DFT results

tetragonal Ir2MnMo in P4/mmm | r²SCAN (remark: doubtful) | ΔH_f: -0.29 eV/atom
tetragonal O4S3TeTi4 in I4mm | r2SCAN+D3(BJ) | ρ: 4.506 g/cm³ | nearest-neighbor distance averaged over all atoms: 2.247 Å | lattice constant a: 4.666 Å | lattice parameter c: 16.22 Å | ⟨d_NN⟩ (Ti site, 4-fold coordination): 2.018 Å
trigonal Cs2F6Mn in P-3m1, biaxially strained by +1% in the (0001) plane | r²SCAN | largest atomic spin magnetic moment: 2.783 Bohr magnetons
Mn2PtIn3 in P4/mmm | r²SCAN | average DOS within approximately ±0.2 eV of the Fermi level: 0.519 states/eV per atom | spin polarisation near the Fermi level: -38.22 % | largest atomic spin magnetic moment: 3.746 Bohr magnetons
orthorhombic BaO6PbSn2 in Amm2, biaxially strained by -0.5% in the (001) plane | PBEsol | average electron effective mass: 0.30 m₀
SnGe4Se2Te3 in R3m | r2SCAN-L (remark: doubtful: it includes the strain energy of another functional's geometry) | ΔH_f: -0.10 eV/atom
cubic Co4NbPt in F-43m, biaxially strained by +1.5% in the (001) plane | HSE06 | computed band-gap energy: 0.00 eV
CV2 in P-3m1, +2.4% uniaxial strain along [0001], other dimensions held | PET-MAD-S 1.6 (machine-learned potential) | strain energy per atom: 8.790 meV atom⁻¹ | uniaxial tensile stress (negative in compression): 10.45 GPa